Formula	Symmetry	System	Functional	Remark	Result
amorphous phase of In-Ga-Zn-O with 2:1:3 cation stoichiometry	-	In atom (bonded to 6 O; 3.30 Å from the defect) at an O vacancy holding one H (charge -1; as H on metal; the missing O was bonded to 2 In and 1 Zn; nearest metals Zn at 1.8 Å, In at 2.1 Å, In at 2.3 Å, In at 3.3 Å and In at 3.4 Å)	r2SCAN meta-GGA	not checked against measurements; a learned potential made the glass; metals trap two of the electrons, and in HSE06 such forms are almost never as stable as charge +1; includes a lasting rearrangement of the glass; without the cell's charged background, about 0.2 eV higher per unit of positive charge; with the core hole its sign may differ	In 1s XPS binding energy shift (initial-state approximation) referenced to the mean of all In sites in the defect-free film 0.04 eV; In 1s binding energy shift in the initial-state approximation, relative to the same atom without the defect 0.02 eV
monoclinic HfO2	P21/c	Nb on Hf's site next to a vacancy of O, on the O site with 3 Hf neighbours at a mean 2.08 Å, net spin 0 μB at charge +3 and 1 μB at charge +2	HISS	the pair isn't bound at some charges; such values missed their lab check	relaxation energy in charge state +3, from the equilibrium geometry of charge state +2 1.15 eV; Huang–Rhys S of the final charge state +3 after a vertical transition at the geometry of charge state +2 25; effective phonon energy at charge +3, +3/+2 configuration coordinate 41 meV; relaxation energy in charge state +2, from the equilibrium geometry of charge state +3 1.18 eV; Huang–Rhys S of the final charge state +2 after a vertical transition at the geometry of charge state +3 24; effective phonon energy at charge +2, +3/+2 configuration coordinate 43 meV
rutile-type TiO2 with 2 substitutional Al on the Ti sublattice and 1 vacancy on the O sublattice per 16-formula-unit cell	-	(101) epilayer, -2% biaxial strain, most stable atomic arrangement identified, sp. gr. P1, crystallographic axes of ideal rutile	DFT-LDA	not checked against measurements; the rutile cell can't hold a distortion that may lower it; for one orientation of the dopants; undoped rutile TiO2 comes out much too soft; includes local shifts around the defects	average polar shift of Ti in the a direction 0.032 Å; site-averaged Ti polar displacement δb 0.032 Å; average Ti polar off-centering along c 0.000 Å
atomic Cl adsorbed on GaAs(100)-(2×2), ending in As dimers with one H each	-	0.78 adsorbates per nm²	rev-vdW-DF2//r2SCAN+rVV10	not checked against measurements; a bond of the surface opens	adsorption energy (negative if bound) -2.20 eV; adsorption energy referenced to half a gas-phase Cl2 molecule -0.79 eV